Q: What does DFT-PBEsol give for Co2HfNi2Si4Zr (space group C222)?
A: The magnetic moment per atom is 0.10 Bohr magnetons per atom.